Simulation summary

compound, case, method, remark, min. Al-Ni bond distance [Å], largest bond length d(Al–Ni) [Å], Al-Al bond length (min) [Å], longest Al–Al bond length [Å], aluminum–sulfur bond distance to the adsorbate [Å]
bare NiAl (110) substrate, "surface Al atom (bonded to 6 Ni and 4 Al, and to S of the adsorbate; level with the adsorbate-free surface's top heavy atom; one of 2 alike) beside reacted COS (split into CO (on Ni) and S (on Al and Ni)), θ = 1.08 nm⁻²", r2SCAN+rVV10, other products may be lower, 2.46, 2.56, 2.88, 2.97, 2.47